[HSE06] trigonal Ge3N4 (P-3m1): theoretical least direct gap = 3.69 eV
[HSE06] triclinic NaBeBO3 (P-1): theoretical least direct gap = 6.72 eV